First-principles data

amorphous Si3N4 surface with 4.3 F atoms and 4.3 NH groups per nm², reaction Ru(dmbd)(CO)3 → Ru(dmbd)(CO)2* + CO (Ru(dmbd)(CO)3 = tricarbonyl(2,3-dimethylbutadiene)ruthenium), slab cell with a surface area of 1.16 nm² by r2SCAN+rVV10 (remark: an unconfirmed saddle; one patch of a glass that a learned potential made; the slab has a lower form) => lower bound on the magnitude of the imaginary vibrational frequency at the transition state 29 1/cm, ZPE correction to the transition-state energy, relative to the separated reactants -0.03 eV
OH-terminated amorphous HfO2 (6.7 OH nm⁻²), reaction O-H* + Hf(NEtMe)4 → O-Hf(NEtMe)3* + HNEtMe (Hf(NEtMe)4 = tetrakis(ethylmethylamido)hafnium), slab cell with a surface area of 1.19 nm² by r2SCAN+rVV10 (remark: one patch of a glass that a learned potential made) => lower bound on the magnitude of the imaginary vibrational frequency at the transition state 341 1/cm, ZPE correction to the transition-state energy, relative to the separated reactants 0.07 eV
methylated amorphous SiO2 (a model of SiOCH), with 2.8 Si-CH3 and 1.4 OH per nm², reaction O-H* + Cu(hfac)2 → O-Cu(hfac)* + Hhfac (Cu(hfac)2 = bis(hexafluoroacetylacetonato)copper), 2.90 nm² cell by r2SCAN+rVV10 (remark: one patch of a glass that a learned potential made; the slab may have a lower form) => lower bound on the magnitude of the imaginary vibrational frequency at the transition state 92 1/cm, ZPE correction to the transition-state energy, relative to the separated reactants 0.03 eV
amorphous WO3 with 4.1 OH per nm² (a model of tungsten's native oxide), carrying the product of MoF6 → MoF5* + F*, reaction MoF5* + H2 → MoHF4* + HF, 1.46 nm² cell by r2SCAN+rVV10 (remark: an unconfirmed saddle; one patch of a glass that a learned potential made; the precursor's own reaction is doubtful) => lower bound on the magnitude of the imaginary vibrational frequency at the transition state 904 1/cm, ZPE correction to the transition-state energy, relative to the separated reactants 0.14 eV